[BEEF-vdW] Fe2Se3 (Cc): mass density = 4.65 g/cm3
[PBE] KI (Fd-3m): mass density = 3.21 g/cm3, energy relative to competing phases = 431 meV/atom, atomization energy per atom = 2.16 eV/atom; vs expt.: KI (Fm-3m): density = 3.12 g/cm³ (293 to 298 K); KI (NaCl structure, Fm-3m): cohesive energy = 2.71 eV per atom
[r2SCAN] Li2O2 (P21/c): mass density = 1.92 g/cm3, atomization energy per atom = 3.65 eV/atom; vs expt.: Li2O2 (P63/mmc): density = 2.3 g/cm³
[r2SCAN+rVV10] RbBrF2 (I4/mcm): mass density = 3.89 g/cm3, energy relative to competing phases = 50 meV/atom, atomization energy per atom = 2.86 eV/atom
[r2SCAN] Li2Ni3O6 (C2/m): mass density = 4.81 g/cm3, energy relative to competing phases = 36 meV/atom, atomization energy per atom = 4.49 eV/atom
[r2SCAN+U] perovskite LaNiO3 (R-3c): mass density = 7.16 g/cm3, energy relative to competing phases = -41 meV/atom, DOS at the Fermi level = 0.13 per eV per atom; vs expt.: density = 7.212 g/cm³ (perovskite, from unit-cell volume)
[PBE] Li2PtIn2 (Pn-3m): mass density = 6.38 g/cm3, atomization energy per atom = 3.04 eV/atom, DOS at the Fermi level = 0.31 per eV per atom
[r2SCAN] MgAl2TiO6 (R3): mass density = 3.96 g/cm3
[r2SCAN] ZrPtBe (P-62m): mass density = 10.96 g/cm3, energy relative to competing phases = -10 meV/atom, atomization energy per atom = 5.96 eV/atom, DOS at the Fermi level = 0.36 per eV per atom
[r2SCAN+rVV10] Mo3TlSb3 (P63/m), no spin: mass density = 8.11 g/cm3, atomization energy per atom = 3.97 eV/atom, DOS at the Fermi level = 0.642 per eV per atom
[PBE] Hf2Pd (I4/mmm): mass density = 13.08 g/cm3, energy relative to competing phases = -66 meV/atom, atomization energy per atom = 6.02 eV/atom, DOS at the Fermi level = 0.63 per eV per atom
[r2SCAN+U] Cs5Co2F12 (P2/m): mass density = 4.36 g/cm3, energy relative to competing phases = 1 meV/atom
[PBE] CrNb3N4 (Pm-3m): mass density = 7.68 g/cm3, atomization energy per atom = 6.60 eV/atom, DOS at the Fermi level = 0.48 per eV per atom
[PBE] Li2ZnCl4 (I-4): mass density = 2.19 g/cm3, energy relative to competing phases = 4 meV/atom, atomization energy per atom = 3.01 eV/atom
[r2SCAN] CsCuF6 (R-3m): mass density = 3.76 g/cm3, atomization energy per atom = 2.88 eV/atom
[r2SCAN+rVV10] BeB2 (Cmcm): mass density = 2.21 g/cm3, atomization energy per atom = 5.60 eV/atom, DOS at the Fermi level = 0.077 per eV per atom; vs expt.: BeB2 (phase not stated): density = 2.42 g/cm³ (pycnometry)
[r2SCAN] ordered Mg0.8Cd0.2Te (R3m): mass density = 4.13 g/cm3, energy relative to competing phases = 1 meV/atom, atomization energy per atom = 2.89 eV/atom
[r2SCAN] SrAgAs (P63/mmc): mass density = 6.01 g/cm3, energy relative to competing phases = -62 meV/atom, atomization energy per atom = 3.43 eV/atom
[r2SCAN+rVV10] NaLu2PS2 (R-3m): mass density = 6.03 g/cm3, energy relative to competing phases = 44 meV/atom, atomization energy per atom = 5.31 eV/atom
[r2SCAN] Pb(BF4)F (P4/nmm): mass density = 4.11 g/cm3, atomization energy per atom = 4.74 eV/atom
[PBE] NiP (P21/c): mass density = 5.61 g/cm3, energy relative to competing phases = 44 meV/atom, atomization energy per atom = 4.55 eV/atom, DOS at the Fermi level = 0.40 per eV per atom
[PBE] ErNi4Cd (F-43m): mass density = 9.93 g/cm3, energy relative to competing phases = -54 meV/atom, DOS at the Fermi level = 0.74 per eV per atom
[r2SCAN] BaCa3Si2O8 (P-3): mass density = 3.85 g/cm3, energy relative to competing phases = 21 meV/atom, atomization energy per atom = 6.18 eV/atom
[r2SCAN] Cr2ReB (Cmcm): mass density = 11.82 g/cm3, energy relative to competing phases = 29 meV/atom, atomization energy per atom = 5.36 eV/atom, DOS at the Fermi level = 0.74 per eV per atom